First-principles data

antimony sulfide (Sb₂S₃) (C2/m, monoclinic), sheet, 1-layer by PET-OMAD-S+D3(BJ) (machine-learned potential) -> cleavage energy E_cl 0.5 J/m2
Pt1 S2 Se2 Sn1 (C2/m, monoclinic), sheet, 1-layer by PET-MAD-S 1.6+D3(BJ) (machine-learned potential) -> cleavage energy E_cl 0.3 J/m2
boron nitride (BN) (P6̄m2, hexagonal), sheet, 3 monolayers by DFT-LDA -> cleavage energy E_cl 0.2 J/m2
Ga4SeS3 (Cm), sheet, 1 layer by MACE-MPA-0+D3(BJ) (machine-learned potential) -> cleavage energy E_cl 0.3 J/m2
Mo3 Se1 Te7 W1 (Pm, monoclinic), sheet, 1-layer by PBE+D3(BJ) -> cleavage energy E_cl 0.6 J/m2
LaOI (P4/nmm), sheet, 2 layers by PBE+D3(BJ) -> cleavage energy E_cl 0.3 J/m2
Bi1 Sb5 Te9 (Cm, monoclinic), sheet, 1-layer by PET-OMAD-S+D3(BJ) (machine-learned potential) -> cleavage energy E_cl 0.8 J/m2
Hf1 S4 V1 (C2/m, monoclinic), sheet, 2 monolayers by PBE+D3(BJ) -> cleavage energy E_cl 0.5 J/m2
Hf2 S8 Sn1 Ti1 (Cm, monoclinic), sheet, 2 monolayers by PBE+D3(BJ) -> cleavage energy E_cl 0.4 J/m2
Mo1 S1 Se1 (Cm, monoclinic), sheet, 4 monolayers by PET-OMat-S+D3(BJ) (machine-learned potential) -> cleavage energy E_cl 0.6 J/m2
S1 Te1 W1 (R3m, rhombohedral), sheet, 4 monolayers by SevenNet-0+D3(BJ) (machine-learned potential) -> cleavage energy E_cl 0.7 J/m2
S8 Sn1 Zr3 (P3̄m1, trigonal), sheet, 2 monolayers by PBE+D3(BJ) -> cleavage energy E_cl 0.4 J/m2
VAsO5 (Pmn21), sheet, 1 layer by MACE-MPA-0+D3(BJ) (machine-learned potential) -> cleavage energy E_cl 0.2 J/m2
gallium(II) sulfide (GaS) (R3̄m, rhombohedral), sheet, 2 monolayers by PBE+D3(BJ) -> cleavage energy E_cl 0.3 J/m2
Mo1 S1 Te1 (R3m, rhombohedral), sheet, 1-layer by DFT-LDA -> cleavage energy E_cl 0.3 J/m2
Mo1 Se1 Te1 (Pmn2₁, orthorhombic), sheet, 1-layer by PBE+D3(BJ) -> cleavage energy E_cl 0.6 J/m2
Se1 Te1 W1 (Pm, monoclinic), sheet, 2 monolayers by PBE+D3(BJ) -> cleavage energy E_cl 0.6 J/m2
α-PbO (P4/nmm), sheet, 1 layer by rev-vdW-DF2 -> cleavage energy E_cl 0.3 J/m2
Bi1 Sb1 Se1 Te2 (Pm, monoclinic), sheet, 2 monolayers by PBE+D3(BJ) -> cleavage energy E_cl 0.4 J/m2
TiSn2S6 (C2/m), sheet, 2 layers by PBE+D3(BJ) -> cleavage energy E_cl 0.4 J/m2
P2 Sb1 (P2₁/m, monoclinic), sheet, 2 monolayers by PBE+D3(BJ) -> cleavage energy E_cl 0.9 J/m2
S1 Sb2 Te2 (R3m, rhombohedral), sheet, 2 monolayers by PET-MAD-S 1.6+D3(BJ) (machine-learned potential) -> cleavage energy E_cl 0.4 J/m2
Bi1 Te3 Y1 (R3m, rhombohedral), sheet, 1-layer by PBE+D3(BJ) -> cleavage energy E_cl 0.5 J/m2
Bi1 Sb1 Te3 (P2/m, monoclinic), sheet, 1-layer by PBE+D3 (remark: doubtful) -> cleavage energy E_cl 0.4 J/m2